Compound	Space group	Functional	Shear modulus [GPa]	Tensile modulus [GPa]	Poisson ratio (ν)	Density ρ [g/cm³]	Bulk modulus −V(∂P/∂V) [GPa]	Universal anisotropy
WPtAu	P4/nmm	r2SCAN	56.7	157	0.38	19.7	219	1.7
NbFeRhPt	Pmmm	r2SCAN	124	316	0.27	12.8	231	0.55
LaPdIn$_{2}$	Cmcm	r2SCAN	24.8	67.2	0.35	8.27	75.8	2.0
Zr$_{5}$NiSb$_{9}$	P4/n	r2SCAN	55.3	140	0.26	7.72	97.1	0.52
NaNiFeF$_{6}$	P-31c	r²SCAN+U	24.3	62.4	0.28	3.68	41.3	0.87
Zr$_{2}$Ge	P-62m	r2SCAN	72.6	183	0.26	6.94	127	0.20
LaGa$_{2}$Al$_{2}$	P4/nmm	r2SCAN	31.6	83.0	0.31	5.36	73.1	1.2
Pt2BiTe	P-6m2	r2SCAN	24.4	68.8	0.41	13.4	122	1.0
Ir$_{5}$InGa$_{4}$	P4/mmm	r2SCAN	78.7	212	0.35	15.6	230	0.20
Sc$_{4}$Pt$_{2}$Cu$_{3}$	P-3m1	r2SCAN	27.5	75.8	0.38	8.21	103	1.4
MgIrCuGa	F-43m	r2SCAN	34.2	95.3	0.39	10.4	151	15
La$_{3}$Al$_{2}$Si$_{2}$	Immm	r2SCAN	47.0	115	0.22	4.84	67.5	0.34
Cu$_{4}$Au$_{4}$Ge	I4/mmm	r2SCAN	21.4	61.2	0.43	13.7	140	0.74
ZrNbMo$_{2}$	P4/mmm	r2SCAN	37.6	105	0.40	8.88	180	1.6
BaCaGa	I4mm	r2SCAN	14.5	35.5	0.22	3.77	20.8	0.45
BaAu$_{2}$In$_{2}$	I4/mmm	r2SCAN	20.4	54.9	0.35	9.63	60.6	0.59
Rb$_{3}$K$_{2}$TlF$_{6}$	C2/m	r2SCAN	14.9	39.0	0.30	4.29	33.2	1.2
HfTaB$_{2}$	Amm2	r2SCAN	197	467	0.18	13.2	243	0.20
Ti2CrPd	P4/mmm	r2SCAN	63.4	167	0.31	7.18	150	0.01
SrPtSn	Pnma	r2SCAN	30.6	81.2	0.32	9.11	77.0	0.39
Ca$_{2}$AsI	R-3m	r²SCAN+rVV10	23.1	57.0	0.23	3.85	35.2	0.19
Pd3AgB	Amm2	r2SCAN	28.9	81.6	0.41	10.3	151	0.88
Ca4GeP	P4/mmm	r2SCAN	27.6	68.2	0.24	2.57	43.2	0.70
HfTiAs$_{2}$Te$_{2}$	Imm2	r2SCAN	66.0	158	0.19	8.16	85.5	0.24